formula & space group & system & theory & calculated energy band gap [eV] \\
\hline
Mg3Cd2HgSe6 & P3m1 & at 8 GPa & HSE06 & 1.97 \\